LaAg3F12 (space group Im-3, no. 204), compare: mixture / BEEF-vdW against the same mixture relaxed again (remark: relaxed again to a volume 11% larger than its try's) / formation energy from competing phases (BEEF-vdW) -8 meV atom⁻¹